Simulation summary

| compound | symmetry | system | functional | remark | conduction-band effective mass [m_e] |
|---|---|---|---|---|---|
| PbFBr | Cmcm | - | LDA | - | 0.35 |
| KNiO6I | P312 | - | LDA | - | 2.83 |
| Bi2Si2O7 | C2/m | - | PBEsol | - | 0.72 |
| SnZn3S2Se2 | Cmm2 | - | HLE17 | - | 0.33 |
| hexagonal lanthanum(III) oxide | - | uniaxial strain ε = +2% along [11-20] | LAK | - | 1.29 |
| lithium niobate-type magnesium titanium trioxide | - | +2% biaxial strain in (0001), no Poisson relaxation | AM05 | doubtful | 1.98 |
| Zr2S3Se | Pm | - | LDA | - | 0.55 |
| diarsenic trioxide | P6_3mc | - | TM | - | 0.67 |